formula & symmetry & method & remark & result \\
\hline
NbPdPt & I4mm, No. 107 & PBEsol & doubtful: differences from other cells or methods may come from unequal k-meshes, smearings or other settings & lowest optical phonon at the zone centre (negative if imaginary) 130.2 cm⁻¹ \\
Be$_2$Pb$_2$PAs$_3$ & C2, No. 5 & HSE06 & - & volume 22.5 Å³ per atom \\
K2HOCl & P21/m & r2SCAN & - & static dielectric constant 5.8 \\
copper zinc tin sulphide & I-42m, No. 121 & HSE06 & - & theoretical band gap 1.16 eV \\